Calculations on Pt_V in A15 V₃Pd (1 out of 24) with HISS (remark: doubtful: the cells may differ in a second way, such as a distortion that only some of them made, so their differences needn't come from the stated change) yield an average DOS within approximately ±0.4 eV of the Fermi level of 0.578 states/eV per atom.
With HSE12, we obtain for neutral Mn_Hf in Fe1 Hf2 Mn3 (R-3m) (24 atoms per supercell) (remark: doubtful: the average over energy may be far from the value at the Fermi level itself, and can even change the other way) an average DOS within approximately ±0.4 eV of the Fermi level of 0.270 states/eV per atom.
With rVV10, we obtain for Ti_Hf in Hf1 Sc1 Te4 (P2/m) (1 out of 4) an average DOS within approximately ±0.4 eV of the Fermi level of 0.421 states/eV per atom.
With HISS, we obtain for Sr_K in F6 K2 Na1 Zn1 (I4/m) (1 out of 6) an average DOS within approximately ±0.4 eV of the Fermi level of 0.318 states/eV per atom.
With DFT (r2SCAN), we obtain for Bi_Se in Pt1 Se2 Ta1 Te2 (P-3m1) (1 out of 8) an average DOS within approximately ±0.4 eV of the Fermi level of 0.392 states/eV per atom.
With GAM, we obtain for Pb_Ga in Ga1 Sb3 Zr2 (P-4m2) (1 out of 4) an average DOS within approximately ±0.4 eV of the Fermi level of 0.402 states/eV per atom.
Calculations on neutral Bᵢ in Au1 Ir1 V6 (Pm-3) (32 atoms per supercell) with DFT (PBEsol) yield an average DOS within approximately ±0.4 eV of the Fermi level of 1.030 states/eV per atom.
Calculations on Co1 Mn3 (I4/mmm) with DFT (r2SCAN) yield an average DOS within approximately ±0.4 eV of the Fermi level of 1.273 states/eV per atom, a spin polarization near the Fermi level of -4.58 % and a maximum local spin moment of 3.050 μ_B.
Calculations on C1 Se5 Y6 (C2/m) with DFT (PBEsol) yield an average DOS within approximately ±0.4 eV of the Fermi level of 0.398 states/eV per atom, a Voigt–Reuss–Hill shear modulus of 50.55 GPa, a Young's modulus (Voigt–Reuss–Hill average) of 126.9 GPa, a Poisson's ratio (Voigt–Reuss–Hill average) of 0.255, a polycrystalline P-wave velocity of 5.095 km/s and a transverse wave speed cT in a polycrystalline solid of 2.923 km/s.
Experiment gives MnCo2Sn (Fm-3m) an ordered moment of 3.6 μB (L2_1, for Mn). Calculations on Heusler MnCo₂Sn with r²SCAN+rVV10 yield an average DOS within approximately ±0.4 eV of the Fermi level of 0.539 states/eV per atom, a spin polarization near the Fermi level of 2.51 % and a maximum local spin moment of 3.443 μ_B.
Calculations on a neutral C interstitial in SnGe14C (P3m1) (48-atom cell) with BEEF-vdW yield an average DOS within approximately ±0.4 eV of the Fermi level of 0.098 states/eV per atom.
Calculations on Sc_Y in Cl1 H1 Y1 Zr1 (R3m) (1 out of 7) with DFT (r2SCAN) yield an average DOS within approximately ±0.4 eV of the Fermi level of 0.820 states/eV per atom.
With mBEEF, we obtain for Al2 Cu1 Ni1 Ru2 (P4mm) an average DOS within approximately ±0.4 eV of the Fermi level of 0.856 states/eV per atom.
With r²SCAN+rVV10, we obtain for RuAsO4 (I41md) an average DOS within approximately ±0.4 eV of the Fermi level of 0.369 states/eV per atom.
With HISS, we obtain for neutral Vac_Zn (next to 4 Sc, 3 Zn and 4 Zr) in Sc2 Zn2 Zr3 (R3m) (28 atoms per supercell) an average DOS within approximately ±0.4 eV of the Fermi level of 0.500 states/eV per atom.
With BEEF-vdW, we obtain for As1 S2 Se13 Sn6 Ti2 (Cm) an average DOS within approximately ±0.4 eV of the Fermi level of 0.307 states/eV per atom.